Compound, Symmetry, Functional, Result
cubic Au₂S, Pn3̄m, HSEsol, calculated Eg 2.7 eV
SrCaRu2O6, Pmc21, DFT (r2SCAN), max. atomic moment 1.12 μ_B; μ_0M_s 0.40 T; absolute spin polarisation at the Fermi level 100 %; energy gain of the FM state over the most stable alternative spin configuration 60 meV per magnetic atom